First-principles data

The point defect Pb_Al (site 1 of 2) in rhombohedral YTiAl2O6 in R3 (12.5% Pb) was studied in GGA-PBEsol, where its total spin magnetic moment of the cell equals 3 μ_B and its largest atomic spin magnetic moment equals 0.861 μ_B.
A neutral O vacancy (next to 1 Ge and 2 Si) in SiGeO4 in Cmmm (24-atom cell, from the pure elements) was studied in GGA-PBE, where its ΔEf equals 4.4 eV.
Within GGA-PBE, the point defect S_As (site 3 of 4) in orthorhombic GaAl5As6 in Pmm2 (1 in 24) (remark: doubtful: it includes the strain energy of another functional's geometry) is found to have an energy of substitution of 0.3 eV.
Within PET-MAD-S 1.6 (machine-learned potential), the point defect As_i^0 in rhombohedral InGaNAs in R3m (28-atom cell, from the pure elements) is found to have a ΔEf of 2.8 eV.
galena (lead(II) sulfide) was studied in WC, where its calculated direct gap Eg,dir equals 0.415 eV. In experiments on it, the smallest direct gap is 0.41 eV (rocksalt, 300 K).
Within r²SCAN, the point defect Ti_Sc (8-fold site) in hexagonal Sc5Si3 in P63/mcm (10% Ti) is found to have a cell parameter a of 7.851 Å, a unit-cell edge length c of 5.750 Å, a mean dopant-site bond length (CN = 8) of 2.778 Å and a change in cell volume per atom of -2.651 %.
Within GGA-PBEsol, WMoN2 in P63/mmc is found to have an average DOS within approximately ±0.4 eV of the Fermi level of 0.387 states/eV per atom.
An ultrathin sheet of monoclinic Mo2ReS5Se in Cm (2 layers) was studied in DFT-LDA, where its average DOS within approximately ±0.2 eV of the Fermi level equals 0.517 states/eV per atom.